Within HSE06@PBE, GeSi5C6 [P3m1] (at 2 GPa) is found to have a calculated minimum direct energy gap of 4.160 eV.